Calculated properties

At the r2SCAN+rVV10 level, tetragonal Tl$_{4}$MgTe$_{3}$ (space group No. 140) shows a net magnetic moment μ of 0.00 μB per atom.
At the r2SCAN level, tetragonal Co$_{4}$Al$_{2}$CAs (space group No. 99) shows a shear modulus μ of 77 GPa and a Young's modulus of 200 GPa.
According to HSE06, rhombohedral KLaMgTeO$_{6}$ (space group No. 146) has a calculated band gap of 4.54 eV.
At the an optimally tuned hybrid (PBE-based) level, orthorhombic CuAl$_{2}$PN$_{4}$ (space group No. 62) shows a SR exact-exchange weight from optimal tuning of 28.9 % and a spread Ω of the Wannier function used in the optimal tuning of 2.75 Å².
At the r2SCAN+rVV10 level, triclinic KNaGa$_{2}$Ti$_{4}$O$_{12}$ (space group No. 2) shows a shear modulus μ of 29 GPa and a Young's modulus of 79 GPa.
At the HSE06 with spin-orbit coupling where it matters, at 300 K level, sulvanite-type Cu3TaS4 (space group P-43m) (carriers: holes) shows a hole density-of-states effective mass (HSE06) of 1.27 m0.
According to r2SCAN, the (001) surface plane of tetragonal Mn$_{3}$N (space group No. 139) has an adsorption energy of intact H$_{2}$O (r²SCAN) of -0.37 eV.
According to r2SCAN, triclinic Ga$_{7}$As$_{3}$O$_{18}$ (space group No. 2) has a crystal density of 5.90 g/cm^3, a decomposition energy ΔE$_{d}$ (compound minus competing phases) of 53 meV atom⁻¹ and a cohesion energy of 4.60 eV atom⁻¹.
At the r2SCAN level, orthorhombic Ho$_{2}$Pt (space group No. 62) shows an incompressibility of 79 GPa.
At the HSE06 level, tetragonal Be$_{13}$C$_{5}$N$_{2}$ (space group No. 119) shows a calculated E$_{g}$ (direct) of 2.36 eV.
At the r2SCAN level, hexagonal NaReN$_{2}$ (space group No. 194) shows an enthalpy of formation of -0.50 eV atom⁻¹.
According to r2SCAN+rVV10, monoclinic Sn$_{3}$Ge$_{19}$Si$_{4}$ (space group No. 5) has a crystal density of 5.05 g/cm^3, a decomposition energy ΔE$_{d}$ (compound minus competing phases) of 29 meV atom⁻¹ and a cohesion energy of 4.08 eV atom⁻¹.
According to r2SCAN, trigonal Li$_{2}$YON (space group No. 156) has an enthalpy of formation of -1.90 eV atom⁻¹.
According to r2SCAN, the (01-12) surface plane of trigonal CoNi$_{2}$CuGa$_{6}$ (space group No. 156) has an adsorption energy of intact H$_{2}$O (r²SCAN) of -0.45 eV.
According to r2SCAN, Rb2SrTa2O7 (space group I4/mmm) has an atomic volume of 15.0 Å^3/atom.
According to r2SCAN+rVV10, the (100) surface plane of triclinic Hg$_{10}$TcSiSe$_{4}$S$_{8}$ (space group No. 1) (remark: perhaps lowered by a distortion) has a surface energy γ of 0.37 J m-2.